Relaxed structures from a DFT study of N on O's site next to a vacancy of O in HfO2 (P21/c)

They can include metastable forms and reference structures, such as a clean host or a free molecule. Learned potentials proposed many of the starting structures, and made any amorphous part.

A periodic cell (Hf48NO94, charge +3), relaxed in HSE06:
143
Lattice="-4.2489 10.3633 -5.2169 4.2489 10.3633 5.2169 11.0918 -5.1816 -5.2374" pbc="T T T"
Hf 7.609 5.226 -8.824
O 6.135 6.495 -7.924
O 6.683 9.026 -7.772
O 6.635 3.861 -7.697
O 8.579 6.23 -7.274
O 8.537 11.15 -7.183
O 3.359 6.072 -7.057
O 8.457 0.88 -7.02
Hf 5.098 10.124 -6.758
Hf 5.027 4.985 -6.708
Hf 7.28 2.371 -6.278
Hf 2.189 7.564 -6.315
Hf 7.323 7.576 -6.342
O 9.032 -1.759 -6.056
O 8.979 3.541 -6.06
O 9.051 8.68 -6.093
O 3.908 8.648 -6.016
O -1.209 8.671 -6.023
O 3.85 3.525 -5.937
O 10.835 1.276 -5.368
O 10.854 6.438 -5.367
O 5.738 11.605 -5.363
O 0.637 11.654 -5.352
O 5.729 1.249 -5.327
O 5.754 6.439 -5.329
O 0.621 6.467 -5.33
O 10.862 11.61 -5.315
O 6.191 3.917 -5.091
O 1.113 9.124 -5.118
O 6.235 9.086 -5.137
O 8.096 6.845 -4.516
O 8.074 11.988 -4.528
O 8.06 1.719 -4.439
O 2.975 6.835 -4.445
O 2.917 12.098 -4.422
Hf 9.757 2.838 -4.165
Hf 9.769 7.983 -4.161
Hf 9.747 -2.381 -4.142
Hf 4.633 2.794 -4.106
Hf -0.457 7.996 -4.147
Hf 4.67 7.961 -4.148
Hf 9.693 13.132 -4.149
Hf -0.082 13.158 -4.104
Hf 4.667 13.169 -4.138
Hf 11.916 0.24 -3.81
Hf 6.879 0.206 -3.718
Hf 1.759 5.403 -3.691
Hf 6.88 5.396 -3.701
Hf 11.986 5.385 -3.713
Hf 1.825 10.533 -3.692
Hf 6.864 10.556 -3.714
Hf 11.981 10.587 -3.685
Hf 6.864 15.75 -3.718
O -1.628 9.603 -3.502
O 8.596 -0.895 -3.427
O 8.576 4.299 -3.409
O 3.491 9.454 -3.401
O 8.574 9.453 -3.42
O 8.567 14.625 -3.387
O 3.477 14.675 -3.404
O 3.361 4.144 -3.2
O 10.429 1.333 -2.769
O 5.333 1.328 -2.728
O 0.203 6.516 -2.731
O 5.283 6.483 -2.708
O 10.44 6.515 -2.747
O 0.26 11.683 -2.717
O 5.305 11.683 -2.74
O 10.407 11.72 -2.723
O 5.307 16.883 -2.731
O 5.789 -1.324 -2.508
O 10.901 3.842 -2.529
O 0.623 3.86 -2.538
O 5.766 3.856 -2.481
O 0.641 9.037 -2.511
O 5.801 9.011 -2.51
O 10.894 9.037 -2.51
O 5.787 14.206 -2.51
O 0.61 14.264 -2.477
O 7.644 11.285 -1.868
O 7.651 0.863 -1.836
O 12.757 6.046 -1.824
O 2.517 6.072 -1.814
O 7.639 6.089 -1.838
O 2.526 11.225 -1.803
O 2.511 16.438 -1.792
O 2.534 1.01 -1.747
Hf -0.887 10.179 -1.55
Hf 4.223 -0.197 -1.536
Hf -0.941 4.985 -1.539
Hf 4.222 5.001 -1.491
Hf 9.349 4.971 -1.538
Hf 4.241 10.145 -1.516
Hf 9.328 10.149 -1.542
Hf 4.242 15.338 -1.525
Hf -0.832 15.406 -1.415
Hf 11.553 2.334 -1.152
Hf 1.221 2.459 -1.203
Hf 6.516 2.368 -1.141
Hf 11.552 7.55 -1.112
Hf 1.331 7.576 -1.097
Hf 6.459 7.571 -1.09
Hf 1.349 12.722 -1.058
Hf 6.44 12.733 -1.091
Hf 1.347 17.948 -1.068
O 13.259 3.422 -0.846
O 8.184 3.466 -0.814
O 3.043 8.654 -0.793
O 8.147 8.683 -0.781
O 3.031 13.842 -0.809
N 2.804 3.547 -0.261
O 9.991 6.436 -0.12
O 4.889 6.452 -0.092
O 4.875 11.633 -0.116
O 0.067 1.276 0.01
O 0.168 3.937 0.065
O 10.495 3.898 0.085
O 5.46 3.957 0.111
O 0.236 9.112 0.097
O 5.354 9.121 0.121
O 10.487 9.096 0.1
O 0.251 14.291 0.136
O 5.345 14.306 0.103
O 0.171 19.431 0.126
O 12.343 6.841 0.755
O 2.071 6.886 0.773
O 7.204 6.93 0.8
O 7.193 12.04 0.778
O 2.069 12.072 0.793
O 2.054 17.311 0.832
O 2.564 4.097 1.128
Hf 3.784 7.983 1.08
Hf 8.92 8.013 1.086
Hf 3.769 13.181 1.052
Hf 6.067 5.468 1.544
Hf 6.002 10.584 1.526
O 2.612 9.472 1.832
O 7.711 9.507 1.839
O 2.593 14.689 1.798
O 4.432 6.517 2.516
O 4.406 11.691 2.487
O 4.932 9.043 2.739
Hf 3.343 10.115 3.682

A periodic cell (Hf48NO94, charge +1), relaxed in HSE06:
143
Lattice="-4.2489 10.3633 -5.2169 4.2489 10.3633 5.2169 11.0918 -5.1816 -5.2374" pbc="T T T"
Hf 7.609 5.236 -8.836
O 6.127 6.489 -7.925
O 6.642 3.845 -7.715
O 6.654 9.015 -7.738
O 8.553 6.212 -7.243
O 8.5 11.243 -7.07
O 8.463 0.866 -7.03
O 3.348 6.051 -7.033
Hf 5.091 10.143 -6.761
Hf 5.031 4.972 -6.719
Hf 7.293 2.361 -6.288
Hf 2.187 7.58 -6.321
Hf 7.299 7.562 -6.314
O 8.993 3.526 -6.075
O 9.066 -1.75 -6.047
O 3.893 3.454 -6.007
O -1.204 8.628 -6.04
O 3.912 8.649 -6.039
O 8.988 8.679 -5.979
O 10.848 1.271 -5.368
O 10.848 6.437 -5.367
O 5.734 11.612 -5.356
O 5.732 1.246 -5.324
O 5.738 6.435 -5.335
O 0.618 6.462 -5.34
O 0.63 11.627 -5.318
O 10.845 11.601 -5.339
O 6.203 3.917 -5.108
O 1.103 9.116 -5.119
O 6.22 9.096 -5.117
O 8.082 6.83 -4.487
O 8.037 12.047 -4.459
O 8.062 1.716 -4.446
O 2.941 6.906 -4.443
O 2.939 12.085 -4.428
Hf 9.775 2.816 -4.163
Hf -0.47 8 -4.157
Hf 9.712 13.125 -4.166
Hf 9.786 -2.369 -4.142
Hf 4.637 2.801 -4.119
Hf 4.655 7.981 -4.137
Hf 9.759 7.981 -4.144
Hf 4.66 13.171 -4.146
Hf -0.251 13.28 -4.142
Hf 6.874 0.209 -3.709
Hf 12.017 0.197 -3.723
Hf 1.759 5.427 -3.724
Hf 6.859 5.388 -3.691
Hf 11.996 5.389 -3.716
Hf 1.772 10.578 -3.706
Hf 6.858 10.562 -3.7
Hf 11.968 10.577 -3.711
Hf 6.877 15.755 -3.718
O -1.627 9.618 -3.518
O 8.599 -0.884 -3.439
O 3.454 4.305 -3.41
O 8.581 4.289 -3.414
O 3.47 9.481 -3.414
O 8.57 9.461 -3.4
O 3.507 14.692 -3.418
O 8.592 14.655 -3.409
O 10.437 1.325 -2.763
O 5.309 1.326 -2.722
O 0.18 6.532 -2.74
O 5.322 6.528 -2.734
O 10.451 6.506 -2.738
O 0.202 11.733 -2.741
O 5.301 11.694 -2.736
O 10.407 11.705 -2.725
O 5.316 16.886 -2.74
O 0.647 3.88 -2.559
O 5.789 -1.322 -2.514
O 5.77 3.842 -2.49
O 10.904 3.844 -2.527
O 0.63 9.048 -2.51
O 5.781 9.035 -2.499
O 10.9 9.029 -2.511
O 5.805 14.205 -2.514
O 0.726 14.263 -2.479
O 2.461 0.851 -1.755
O 7.633 0.874 -1.837
O 2.488 6.07 -1.838
O 7.639 6.071 -1.828
O 12.777 6.061 -1.826
O 2.494 11.23 -1.815
O 7.619 11.244 -1.823
O 2.524 16.432 -1.793
Hf -0.886 10.192 -1.554
Hf 4.201 -0.2 -1.529
Hf 4.15 4.907 -1.497
Hf -0.913 4.993 -1.535
Hf 9.339 4.964 -1.543
Hf 4.213 10.146 -1.526
Hf 9.325 10.139 -1.532
Hf -0.901 15.309 -1.51
Hf 4.244 15.334 -1.536
Hf 1.325 2.501 -1.221
Hf 6.464 2.368 -1.114
Hf 11.544 2.364 -1.128
Hf 6.431 7.549 -1.102
Hf 1.319 7.562 -1.099
Hf 11.572 7.552 -1.106
Hf 1.334 12.742 -1.088
Hf 6.432 12.732 -1.093
Hf 1.322 17.912 -1.081
O 8.171 3.458 -0.819
O 13.254 3.463 -0.829
O 3.028 8.655 -0.795
O 8.155 8.652 -0.802
O 3.048 13.828 -0.821
N 3.028 3.386 -0.668
O 4.876 6.43 -0.113
O 10.011 6.441 -0.127
O 4.868 11.621 -0.124
O 0.117 1.295 0.028
O 0.248 3.937 0.09
O 10.478 3.92 0.09
O 5.464 3.955 0.143
O 0.24 9.113 0.103
O 5.347 9.105 0.112
O 10.491 9.098 0.095
O 0.234 14.273 0.117
O 5.352 14.303 0.088
O 0.186 19.439 0.111
O 2.091 6.861 0.774
O 7.199 6.926 0.792
O 12.358 6.86 0.764
O 2.067 12.076 0.787
O 7.161 12.087 0.82
O 2.042 17.304 0.831
Hf 3.795 7.969 1.074
Hf 8.913 8.003 1.072
Hf 3.771 13.177 1.051
Hf 6.056 5.449 1.538
Hf 6.001 10.57 1.526
O 2.616 9.469 1.833
O 7.728 9.51 1.801
O 2.595 14.686 1.793
O 2.581 4.176 1.888
O 4.446 6.518 2.502
O 4.41 11.699 2.473
O 4.925 9.025 2.725
Hf 3.374 10.133 3.678

A periodic cell (Hf48NO94, charge +2, net moment 1 μB), relaxed in HSE06:
143
Lattice="-4.2489 10.3633 -5.2169 4.2489 10.3633 5.2169 11.0918 -5.1816 -5.2374" pbc="T T T"
Hf 7.738 5.407 -8.901
O 6.166 6.51 -7.958
O 6.649 3.835 -7.7
O 6.645 9.029 -7.734
O 8.479 6.069 -7.06
O 8.503 11.382 -7.082
O 8.503 0.862 -7.032
O 3.36 6.044 -7.048
Hf 5.029 10.086 -6.774
Hf 5.082 4.984 -6.743
Hf 7.322 2.362 -6.28
Hf 2.17 7.542 -6.315
Hf 7.302 7.573 -6.313
O 9.049 -1.771 -6.068
O 3.921 3.473 -6.039
O 9.02 3.469 -6.027
O 3.89 8.613 -6.03
O -1.255 8.687 -6.008
O 9.002 8.69 -6.024
O 5.683 11.579 -5.363
O 10.897 -3.949 -5.347
O 5.74 1.238 -5.326
O 10.855 1.259 -5.346
O 0.6 6.443 -5.336
O 5.742 6.438 -5.343
O 10.851 6.452 -5.347
O 0.618 11.626 -5.329
O 10.812 11.686 -5.332
N 10.852 14.255 -5.269
O 6.224 3.924 -5.108
O 1.085 9.102 -5.113
O 6.207 9.1 -5.124
O 8.039 12.147 -4.571
O 8.046 1.711 -4.416
O 2.932 6.885 -4.439
O 8.057 6.909 -4.435
O -2.166 12.079 -4.406
O 2.93 12.081 -4.424
Hf 9.763 -2.385 -4.155
Hf 9.751 2.807 -4.164
Hf 9.77 7.996 -4.151
Hf 4.662 2.813 -4.142
Hf -0.471 7.987 -4.134
Hf 4.643 7.981 -4.141
Hf -0.452 13.179 -4.112
Hf 4.622 13.179 -4.129
Hf 9.73 13.066 -3.95
Hf 6.849 0.203 -3.702
Hf 11.989 0.221 -3.727
Hf 1.763 5.399 -3.7
Hf 6.878 5.402 -3.709
Hf 11.964 5.373 -3.708
Hf 1.753 10.578 -3.7
Hf 6.875 10.568 -3.714
Hf 12.018 10.568 -3.703
Hf 6.869 15.753 -3.71
O 8.571 -0.898 -3.441
O 3.47 4.294 -3.407
O 8.601 4.322 -3.431
O -1.682 9.468 -3.401
O 3.463 9.477 -3.411
O 8.602 9.518 -3.435
O 8.575 14.645 -3.449
O 3.463 14.675 -3.412
O 5.324 11.701 -2.753
O 5.297 1.34 -2.724
O 10.366 1.294 -2.744
O 0.19 6.513 -2.724
O 5.31 6.527 -2.731
O 10.441 6.499 -2.739
O 0.189 11.697 -2.715
O 10.457 11.656 -2.675
O 5.296 16.871 -2.73
O 5.778 -1.341 -2.504
O 0.683 3.841 -2.506
O 10.89 3.804 -2.507
O 5.793 3.856 -2.501
O 0.65 9.035 -2.503
O 10.899 9.012 -2.508
O 5.803 9.052 -2.524
O 0.658 14.219 -2.485
O 5.776 14.216 -2.517
O 7.669 11.293 -1.89
O 2.509 0.891 -1.839
O 7.595 0.851 -1.819
O 12.698 5.938 -1.756
O 2.52 6.078 -1.835
O 7.618 6.057 -1.819
O 2.508 11.258 -1.824
O 2.498 16.431 -1.817
Hf 4.22 -0.206 -1.525
Hf -0.877 4.958 -1.522
Hf 4.229 4.976 -1.537
Hf 9.318 4.972 -1.54
Hf 9.339 10.126 -1.522
Hf -0.893 10.153 -1.523
Hf 4.218 10.159 -1.542
Hf 4.222 15.334 -1.531
Hf -0.91 15.359 -1.521
Hf 11.331 2.277 -1.15
Hf 1.38 2.405 -1.073
Hf 6.434 2.373 -1.096
Hf 11.555 7.544 -1.091
Hf 1.33 7.555 -1.095
Hf 6.438 7.564 -1.101
Hf 1.321 12.737 -1.084
Hf 6.454 12.75 -1.115
Hf 1.34 17.912 -1.124
O 8.172 3.448 -0.817
O 3.048 3.492 -0.775
O 3.014 8.698 -0.768
O 8.147 8.653 -0.812
O 3.029 13.838 -0.798
O 4.871 6.445 -0.123
O 9.983 6.42 -0.122
O 4.89 11.629 -0.14
O 0.244 3.923 0.111
O 5.359 3.927 0.112
O 10.493 3.892 0.078
O 0.235 9.115 0.116
O 5.353 9.11 0.077
O 10.474 9.08 0.096
O 0.237 14.32 0.113
O 5.36 14.297 0.087
O 7.213 12.072 0.749
O 2.094 6.861 0.753
O 7.178 6.9 0.788
O 12.297 6.894 0.79
O 2.096 12.03 0.825
O 2.04 17.281 0.783
Hf 3.799 13.189 1.048
Hf 3.792 7.973 1.064
Hf 8.902 7.971 1.075
Hf 6 5.398 1.506
Hf 6.066 10.571 1.471
O 2.592 4.312 1.84
O 7.746 9.49 1.791
O 2.624 14.674 1.797
O 2.526 9.343 1.95
O 4.44 6.519 2.493
O 4.472 11.715 2.459
O 4.961 9.043 2.658
Hf 3.456 10.313 3.527

A periodic cell (Hf48NO94, net moment 1 μB), relaxed in HSE06:
143
Lattice="-4.2489 10.3633 -5.2169 4.2489 10.3633 5.2169 11.0918 -5.1816 -5.2374" pbc="T T T"
Hf 7.691 5.362 -8.989
O 6.156 6.503 -7.978
O 6.646 3.841 -7.705
O 6.649 9.024 -7.736
O 8.466 6.049 -7.052
O 8.507 11.309 -7.066
O 8.485 0.864 -7.039
O 3.361 6.046 -7.043
Hf 5.082 4.969 -6.762
Hf 5.065 10.127 -6.766
Hf 7.307 2.366 -6.308
Hf 2.18 7.548 -6.316
Hf 7.308 7.547 -6.334
O 9.022 -1.728 -6.049
O 3.908 3.47 -6.035
O 9.019 3.459 -6.034
O 3.899 8.635 -6.037
O -1.226 8.651 -6.027
O 9.01 8.658 -6.031
O 10.854 -3.847 -5.374
O 10.846 1.27 -5.353
O 5.738 6.438 -5.355
O 5.724 11.614 -5.356
O 5.734 1.251 -5.338
O 0.616 6.439 -5.337
O 10.845 6.432 -5.348
O 0.618 11.618 -5.335
O 10.827 11.569 -5.327
O 6.215 3.925 -5.111
O 1.095 9.103 -5.115
O 6.212 9.112 -5.127
O 8.054 12.107 -4.503
O 8.043 1.718 -4.424
O 2.938 6.892 -4.438
O 8.045 6.901 -4.435
O -2.176 12.065 -4.433
O 2.932 12.077 -4.425
Hf 9.769 -2.372 -4.157
Hf 9.759 2.805 -4.155
Hf 4.654 7.988 -4.151
Hf 4.651 2.811 -4.143
Hf -0.482 7.988 -4.142
Hf 9.767 7.98 -4.15
Hf 9.798 13.148 -4.098
Hf -0.472 13.167 -4.129
Hf 4.636 13.177 -4.136
Hf 6.86 0.213 -3.704
Hf 11.991 0.225 -3.723
Hf 1.758 5.401 -3.705
Hf 6.872 5.398 -3.711
Hf 11.985 5.371 -3.69
Hf 1.749 10.574 -3.701
Hf 6.886 10.587 -3.721
Hf 11.99 10.565 -3.715
Hf 6.874 15.755 -3.709
O 8.584 -0.867 -3.432
O 3.471 4.305 -3.412
O 8.591 4.314 -3.427
O -1.661 9.486 -3.42
O 3.465 9.478 -3.418
O 8.596 9.5 -3.433
O 3.462 14.673 -3.417
O 8.578 14.657 -3.448
O 5.301 1.341 -2.728
O 10.406 1.32 -2.742
O 0.189 6.513 -2.728
O 5.307 6.521 -2.737
O 10.43 6.503 -2.739
O 0.188 11.695 -2.722
O 5.313 11.699 -2.747
O 10.436 11.685 -2.717
O 5.297 16.878 -2.731
O 5.781 -1.335 -2.505
O 0.675 3.842 -2.508
O 10.89 3.828 -2.502
O 5.785 3.854 -2.5
O 0.656 9.031 -2.503
O 5.793 9.036 -2.523
O 10.894 9.016 -2.51
O 0.661 14.207 -2.489
O 5.772 14.215 -2.512
O 2.506 0.885 -1.835
O 7.607 0.868 -1.817
O 12.704 5.981 -1.761
O 2.511 6.074 -1.829
O 7.616 6.055 -1.822
O 2.506 11.241 -1.825
O 7.632 11.258 -1.85
O 2.481 16.412 -1.804
Hf 4.21 -0.219 -1.53
Hf -0.89 4.966 -1.527
Hf 4.222 4.974 -1.529
Hf 9.325 4.967 -1.536
Hf 9.335 10.142 -1.537
Hf -0.918 10.153 -1.535
Hf 4.222 10.151 -1.545
Hf -0.895 15.326 -1.518
Hf 4.192 15.341 -1.53
Hf 11.476 2.335 -1.114
Hf 1.347 2.391 -1.09
Hf 6.431 2.376 -1.091
Hf 11.558 7.546 -1.094
Hf 1.321 7.563 -1.093
Hf 6.438 7.561 -1.101
Hf 1.317 12.724 -1.082
Hf 6.441 12.75 -1.107
Hf 1.26 17.971 -1.063
O 3.043 3.484 -0.793
O 8.154 3.461 -0.812
O 8.153 8.647 -0.819
O 3.02 8.684 -0.78
O 3.034 13.816 -0.799
O 4.871 6.445 -0.12
O 9.981 6.432 -0.126
O 4.879 11.621 -0.132
N 0.061 19.463 0.031
O 5.35 3.927 0.115
O 10.47 3.915 0.092
O 0.243 3.952 0.105
O 0.237 9.106 0.122
O 5.353 9.109 0.075
O 10.465 9.101 0.099
O 0.247 14.259 0.12
O 5.35 14.29 0.1
O 2.084 6.875 0.766
O 7.179 6.904 0.789
O 12.286 6.916 0.8
O 2.087 12.034 0.814
O 7.191 12.085 0.771
O 2.053 17.262 0.803
Hf 3.788 7.985 1.076
Hf 8.9 7.982 1.073
Hf 3.79 13.169 1.07
Hf 6 5.41 1.535
Hf 6.025 10.573 1.492
O 2.594 4.3 1.819
O 7.739 9.5 1.784
O 2.613 14.662 1.802
O 2.554 9.384 1.919
O 4.422 6.527 2.502
O 4.442 11.685 2.484
O 4.953 9.042 2.648
Hf 3.431 10.203 3.675

A periodic cell (Hf48NO94, charge -1), relaxed in HSE06:
143
Lattice="-4.2489 10.3633 -5.2169 4.2489 10.3633 5.2169 11.0918 -5.1816 -5.2374" pbc="T T T"
Hf 7.698 5.359 -8.979
O 6.159 6.513 -7.963
O 6.655 3.86 -7.692
O 6.656 9.027 -7.734
O 8.499 11.268 -7.058
O 8.49 0.876 -7.043
O 3.366 6.054 -7.036
O 8.48 6.054 -7.039
Hf 5.088 4.966 -6.754
Hf 5.095 10.159 -6.761
Hf 7.303 2.374 -6.321
Hf 7.311 7.547 -6.333
Hf 2.194 7.556 -6.316
O 9.015 -1.712 -6.039
O 3.905 3.469 -6.024
O 9.023 3.46 -6.035
O -1.202 8.636 -6.033
O 3.912 8.651 -6.036
O 9.018 8.651 -6.035
O 10.827 -3.87 -5.367
O 10.851 1.267 -5.36
O 5.735 1.26 -5.341
O 0.632 6.438 -5.341
O 5.741 6.442 -5.346
O 10.851 6.433 -5.349
O 0.623 11.616 -5.338
O 5.746 11.63 -5.348
O 10.851 11.562 -5.335
O 6.213 3.926 -5.103
O 1.107 9.106 -5.113
O 6.222 9.116 -5.126
O 8.054 12.098 -4.469
O 8.046 1.722 -4.43
O 2.943 6.9 -4.432
O 8.045 6.903 -4.43
O -2.182 12.065 -4.437
O 2.936 12.078 -4.426
Hf 9.772 -2.375 -4.153
Hf 4.659 7.994 -4.152
Hf 9.784 13.19 -4.163
Hf 4.648 2.807 -4.14
Hf 9.767 2.804 -4.149
Hf -0.473 7.989 -4.143
Hf 9.767 7.985 -4.15
Hf -0.479 13.164 -4.139
Hf 4.654 13.171 -4.147
Hf 6.874 0.217 -3.705
Hf 11.986 0.223 -3.72
Hf 1.759 5.401 -3.705
Hf 6.873 5.399 -3.705
Hf 11.989 5.386 -3.695
Hf 1.754 10.577 -3.701
Hf 6.883 10.596 -3.726
Hf 11.985 10.577 -3.716
Hf 6.883 15.758 -3.711
O 8.593 -0.86 -3.427
O 3.474 4.31 -3.414
O 8.589 4.309 -3.423
O -1.637 9.492 -3.416
O 3.472 9.485 -3.419
O 8.594 9.5 -3.434
O 3.472 14.671 -3.422
O 8.582 14.67 -3.416
O 10.42 1.328 -2.756
O 5.308 1.338 -2.729
O 0.195 6.518 -2.73
O 5.307 6.52 -2.734
O 10.415 6.512 -2.742
O 0.192 11.697 -2.726
O 5.31 11.699 -2.74
O 10.435 11.688 -2.726
O 5.306 16.881 -2.736
O 5.788 -1.333 -2.507
O 10.897 3.847 -2.505
O 0.676 3.855 -2.501
O 5.783 3.852 -2.497
O 0.672 9.032 -2.501
O 5.791 9.033 -2.518
O 10.896 9.021 -2.512
O 0.667 14.205 -2.494
O 5.781 14.212 -2.51
O 2.511 0.877 -1.826
O 7.618 0.877 -1.817
O 12.701 6.019 -1.787
O 2.51 6.069 -1.823
O 7.616 6.055 -1.82
O 2.507 11.237 -1.82
O 7.624 11.251 -1.838
O 2.493 16.409 -1.81
Hf 4.213 -0.222 -1.533
Hf -0.893 4.966 -1.526
Hf 4.217 4.967 -1.525
Hf 9.334 4.965 -1.535
Hf 4.224 10.147 -1.539
Hf -0.91 10.151 -1.531
Hf 9.338 10.155 -1.545
Hf -0.887 15.326 -1.521
Hf 4.2 15.338 -1.534
Hf 1.317 2.365 -1.097
Hf 6.435 2.376 -1.09
Hf 11.595 2.4 -1.094
Hf 1.324 7.563 -1.092
Hf 6.44 7.561 -1.098
Hf 11.558 7.552 -1.1
Hf 1.324 12.731 -1.084
Hf 6.44 12.745 -1.099
Hf 1.268 17.971 -1.057
O 3.036 3.47 -0.806
O 8.15 3.468 -0.812
O 8.156 8.648 -0.821
O 3.032 8.666 -0.792
O 3.043 13.817 -0.805
O 4.874 6.441 -0.12
O 9.983 6.44 -0.13
O 4.877 11.618 -0.131
O 0.24 3.942 0.107
O 5.346 3.924 0.113
O 10.462 3.929 0.096
O 0.24 9.105 0.119
O 5.353 9.107 0.087
O 10.464 9.113 0.099
O 0.25 14.26 0.119
O 5.353 14.288 0.107
N 0.165 19.467 0.07
O 2.078 6.883 0.778
O 7.184 6.903 0.788
O 12.285 6.922 0.8
O 2.082 12.055 0.805
O 7.186 12.081 0.782
O 2.08 17.249 0.802
Hf 3.786 7.986 1.085
Hf 8.902 7.99 1.071
Hf 3.792 13.166 1.083
Hf 6.007 5.406 1.533
Hf 6 10.578 1.513
O 2.601 4.3 1.81
O 7.73 9.496 1.791
O 2.61 14.66 1.809
O 2.571 9.429 1.865
O 4.43 6.515 2.496
O 4.453 11.704 2.479
O 4.928 9.03 2.666
Hf 3.348 10.092 3.743

A periodic cell (Hf48NO94, net moment 1 μB), relaxed in HSE06:
143
Lattice="-4.2489 10.3633 -5.2169 4.2489 10.3633 5.2169 11.0918 -5.1816 -5.2374" pbc="T T T"
Hf 7.773 5.317 -8.914
O 6.195 6.509 -8.056
O 6.652 3.846 -7.705
O 6.631 9.036 -7.719
O 3.379 6.072 -7.051
O 8.472 11.222 -7.057
O 8.482 0.862 -7.036
O 8.495 6.038 -6.992
Hf 5.082 4.962 -6.769
Hf 5.079 10.162 -6.732
Hf 7.304 2.368 -6.318
Hf 2.194 7.558 -6.314
Hf 7.324 7.554 -6.335
O 9.027 -1.729 -6.026
O 9.03 3.444 -6.036
O 3.9 3.481 -6.024
O -1.186 8.642 -6.026
O 3.909 8.648 -6.033
O 9.027 8.646 -6.036
O 5.75 6.446 -5.382
O 10.852 11.621 -5.353
O 10.855 1.229 -5.346
O 5.732 1.26 -5.341
O 0.631 6.44 -5.336
O 10.861 6.435 -5.338
O 0.607 11.616 -5.331
O 5.711 11.623 -5.331
O 6.215 3.927 -5.114
O 1.117 9.106 -5.11
O 6.223 9.117 -5.12
O -2.263 12.074 -4.457
O 8.048 12.074 -4.452
O 8.042 1.715 -4.425
O 2.945 6.898 -4.432
O 8.041 6.919 -4.422
O 2.921 12.089 -4.415
Hf 4.662 7.995 -4.152
Hf 9.793 13.218 -4.191
Hf 9.719 -2.322 -4.112
Hf 4.65 2.814 -4.143
Hf 9.761 2.8 -4.146
Hf -0.445 7.976 -4.137
Hf 9.767 7.993 -4.146
Hf -0.479 13.157 -4.132
Hf 4.643 13.173 -4.133
Hf 6.848 0.229 -3.704
Hf 11.986 0.205 -3.712
Hf 1.766 5.398 -3.706
Hf 6.879 5.401 -3.719
Hf 11.984 5.393 -3.706
Hf 1.757 10.574 -3.695
Hf 6.883 10.592 -3.708
Hf 11.983 10.592 -3.718
Hf 6.869 15.754 -3.706
O 8.57 -0.859 -3.41
O 3.476 4.309 -3.414
O 8.587 4.309 -3.43
O -1.595 9.482 -3.385
O 3.484 9.498 -3.426
O 8.596 9.499 -3.425
O 3.465 14.676 -3.411
O 8.569 14.658 -3.414
O 5.3 1.342 -2.73
O 10.409 1.326 -2.738
O 0.197 6.51 -2.723
O 5.31 6.514 -2.748
O 10.421 6.514 -2.735
O 0.178 11.693 -2.723
O 5.304 11.703 -2.72
O 10.43 11.708 -2.742
O 5.306 16.882 -2.732
O 5.787 -1.332 -2.508
O 10.884 3.844 -2.515
O 0.679 3.856 -2.506
O 5.788 3.851 -2.502
O 0.695 9.021 -2.493
O 5.789 9.027 -2.516
O 10.904 9.028 -2.514
O 0.661 14.202 -2.501
O 5.777 14.218 -2.502
O 2.521 0.877 -1.834
O 7.602 0.876 -1.811
O 2.51 6.049 -1.817
O 7.617 6.051 -1.825
O 12.745 6.06 -1.825
O 2.498 11.232 -1.808
O 7.617 11.242 -1.817
O 2.488 16.424 -1.805
Hf 4.224 -0.22 -1.532
Hf -0.897 4.957 -1.529
Hf 4.235 4.976 -1.536
Hf 9.328 4.962 -1.536
Hf -0.879 10.138 -1.501
Hf 4.224 10.147 -1.536
Hf 9.34 10.156 -1.546
Hf -0.888 15.338 -1.524
Hf 4.199 15.341 -1.529
Hf 1.371 2.395 -1.122
Hf 6.431 2.38 -1.085
Hf 11.54 2.362 -1.1
Hf 1.33 7.545 -1.088
Hf 11.554 7.549 -1.108
Hf 6.453 7.564 -1.107
Hf 1.326 12.738 -1.084
Hf 6.436 12.746 -1.091
Hf 1.299 17.986 -1.064
O 13.211 3.457 -0.852
O 3.053 3.46 -0.816
O 8.144 3.467 -0.807
O 3.048 8.634 -0.821
O 8.17 8.642 -0.823
O 3.04 13.824 -0.798
O 4.884 6.441 -0.13
O 9.993 6.439 -0.127
O 4.866 11.619 -0.1
O 0.23 3.868 0.115
O 5.332 3.923 0.119
O 10.451 3.924 0.102
O 0.243 9.095 0.119
O 5.364 9.112 0.075
O 10.475 9.111 0.1
O 0.242 14.291 0.113
O 5.348 14.29 0.109
N 0.204 19.605 0.055
O 2.077 6.876 0.787
O 7.185 6.904 0.788
O 12.319 6.882 0.773
O 2.077 12.072 0.804
O 7.181 12.091 0.79
O 2.073 17.278 0.811
Hf 3.799 7.97 1.053
Hf 8.903 7.987 1.069
Hf 3.784 13.168 1.086
Hf 6.005 5.408 1.532
Hf 6.013 10.574 1.511
O 2.596 4.284 1.805
O 2.596 9.454 1.787
O 7.733 9.498 1.784
O 2.609 14.67 1.808
O 4.424 6.513 2.488
O 4.936 9.014 2.64
O 4.435 11.7 2.553
Hf 3.354 10.085 3.646
